First-principles data

LDA run on cubic Hf4Ni7Ge6 [Im-3m], +4.5% (001) biaxial strain, out-of-plane dimension fixed finished: DOS within ~0.4 eV of E_F = 0.756 states/eV per atom
GGA-PBEsol run on hexagonal La2CoNi7Zn2 [P-6m2], (0001) plane strained biaxially by +3% finished: DOS within ~0.4 eV of E_F = 0.918 states/eV per atom, spin polarization around the Fermi energy = -31.85 %, maximum site-projected spin moment = 1.202 Bohr magnetons, elastic strain energy = 16.93 meV/atom, average in-plane stress (tensile positive) = 6.024 GPa
GGA-PBE run on monoclinic In6Al2N7Sb [Cm] (remark: doubtful) finished: DOS within ~0.4 eV of E_F = 0.095 states/eV per atom
r²SCAN run on Ni [Fm-3m], no spin (remark: doubtful) finished: DOS within ~0.4 eV of E_F = 2.046 states/eV per atom
GGA-PBEsol run on ZrTi7Si8 [Pmmm] finished: DOS within ~0.4 eV of E_F = 0.567 states/eV per atom
WC run on rutile VO2 [P42/mnm], spins alternating (101) planes finished: DOS within ~0.4 eV of E_F = 0.752 states/eV per atom, maximum site-projected spin moment = 0.392 Bohr magnetons, energy relative to the ferromagnetically initialized configuration = 75.80 meV per V atom
GGA-PBE run on thiospinel nickel cobalt sulphide, uniaxial [001] strain of +3% finished: DOS within ~0.4 eV of E_F = 0.553 states/eV per atom
rSCAN run on fcc titanium finished: DOS within ~0.4 eV of E_F = 1.515 states/eV per atom